Calculated properties

Cs₂RuO₂Cl₄ in I4/mmm by r²SCAN+rVV10 → energy of formation -1.51 eV/atom
ordered GaAs₀.₅Sb₀.₅ in P2₁ by DFT-HSE06 (remark: doubtful: it includes the strain energy of another functional's geometry) → energy of formation 0.02 eV/atom
ScBiSe in P4/nmm by DFT-r2SCAN → energy of formation -1.18 eV/atom
Ti₃VC₃ in Cmcm by DFT-HSE06 (remark: doubtful: it includes the strain energy of another functional's geometry) → energy of formation -0.87 eV/atom
Ni₆Co₃Cu₂Al in Immm by OFR2 (remark: doubtful: it includes the strain energy of another functional's geometry) → energy of formation -0.07 eV/atom
Ni₆Ga₈Al in R3̄ by DFT-PBEsol → energy of formation -0.48 eV/atom
TaPt₂Se₃Te₃ in Cm by SOGGA (remark: doubtful: it includes the strain energy of another functional's geometry) → energy of formation -0.33 eV/atom
Ti₃Te in Pm3̄n by MS2 (remark: doubtful: it includes the strain energy of another functional's geometry) → energy of formation -0.41 eV/atom
Cu₂VS₄ in P4̄2m by MS0 (remark: doubtful: it includes the strain energy of another functional's geometry) → energy of formation -0.48 eV/atom
ZrPd4Al3 in R-3m by DFT-r2SCAN (remark: doubtful: it includes the strain energy of another functional's geometry) → energy of formation -0.83 eV/atom
LaAg₂Zn in R3̄m by DFT-PBEsol → energy of formation -0.22 eV/atom
CuHg₂GaS₄ in I4̄2m by DFT-r2SCAN → energy of formation -0.44 eV/atom
ScCo₄Sn₂Ge₄ in I4̄2m by r²SCAN+rVV10 → energy of formation -0.21 eV/atom
Au₂CdSiSe₄ in Pmn2₁ by DFT-PBEsol → energy of formation -0.23 eV/atom
Pt₄TiSi₃ in Cmm2 by DFT-PBEsol (remark: doubtful: the cells may differ in a second way, such as a distortion that only some of them made, so their differences needn't come from the stated change) → energy of formation -0.63 eV/atom
Hf₃NbN₄ in C2/c by OFR2 (remark: doubtful: it includes the strain energy of another functional's geometry) → energy of formation -1.82 eV/atom
CoAg₂Cu in P3m1 by DFT-PBEsol → energy of formation 0.20 eV/atom
AgAu₂Sn in Cmc2₁ by DFT-HSE06 → energy of formation -0.01 eV/atom
LaNiSb in P6₃/mmc by DFT-PBEsol → energy of formation -0.88 eV/atom
La₄N₂O₃ in C2/m by DFT (LDA) (remark: doubtful: it includes the strain energy of another functional's geometry) → energy of formation -2.59 eV/atom
ScZrSi in P4/nmm by DFT-r2SCAN → energy of formation -0.68 eV/atom
LaScHfPt₂ in I4̄m2 by DFT-r2SCAN → energy of formation -1.07 eV/atom
ordered In₀.₄Al₀.₆As₀.₈Sb₀.₂ in Imm2 by DFT-r2SCAN → energy of formation -0.45 eV/atom
Y3GeTe2 in Immm by DFT-HSE06 (remark: doubtful: it includes the strain energy of another functional's geometry) → energy of formation -1.50 eV/atom